Calculated properties

According to PET-OMat-S (machine-learned potential), the (1 1 0) surface plane of Ca₂Pd₃ [Cmce] (4.7 Å thin film) has a surface energy of 0.99 J/m². At the DFT-PBEsol level, the (1 0 0) surface plane of In₄AlP₂Sb₃ [C2] (19.5 Å thin film) shows a surface energy of 0.68 J/m².